First-principles data

When tetragonal AlNiTa₂ (P4mm, no. 99) is calculated with r2SCAN, the enthalpy of formation is -0.30 eV/atom.

We ran r2SCAN+rVV10 on C8H6CdClN3O3S (P21) and found that its Cl 3p orbital occupancy per atom is 5.7 and its centre of gravity of the occupied Cl 3p states with respect to the top of the valence band is -0.94 eV.

When orthorhombic Ti₃Zr (Cmcm, no. 63) is calculated with r2SCAN, the lightness in the CIE L*a*b* color space is 83, the CIELAB a* is 0.00, the CIE 1976 b* coordinate is 3 and the CIE 1976 a,b chroma is 3.

We ran r2SCAN+rVV10 on cubic Cr₄InAgTe₈ (F4̄3m, no. 216) and found that its Ag 4d orbital occupancy per atom is 9.9, its barycentre of the filled part of the Ag 4d band referenced to the Fermi energy is -4.33 eV, its In 5s orbital occupancy per atom is 1.1, its barycentre of the filled part of the In 5s band referenced to the Fermi energy is -6.68 eV, its In 5p orbital occupancy per atom is 1.7 and its Cr 3d orbital occupancy per atom is 4.8.

We ran r2SCAN+U shifted to the HSE06 gap on monoclinic MnGe₂O₆ (C2/c, no. 15) and found that its lowest photon energy with direct absorption coefficient α_dir ≥ 1 μm⁻¹ is 3.42 eV, its theoretical absorption onset energy minus bandgap is 0.10 eV, its lowest photon energy with direct absorption coefficient α_dir ≥ 10 μm⁻¹ is 3.70 eV, its direct absorption coefficient at 589 nm is 0.00 per μm and its ideal solar cell efficiency for a 0.5 μm thick absorber with direct absorption only is 1.7 %.

We ran r2SCAN+rVV10 on orthorhombic FrMnCmSe₃ (Cmcm, no. 63) and found that its E above hull is 0.0 meV/atom, its density ρ is 6.63 g/cc, its total moment μ_tot is 0.00 μB per formula unit and its formation energy E_f calculated with spin–orbit coupling (SOC) is -1.594 eV/atom.

We ran HSE06 on cubic ZnLi₆Br₈ (Fm3̄m, no. 225) and found that its theoretical smallest direct gap is 4.68 eV and its theoretical fundamental gap including spin–orbit effects is 4.60 eV.

We ran r2SCAN on CeCu2NpO2S2 (P4mm) and found that its absolute local spin moment on Ce including SOC is 0.92 μB, its absolute local spin moment on Np including SOC is 3.15 μB and its net spin moment μS from a spin-orbit calculation is 4.86 μB per formula unit.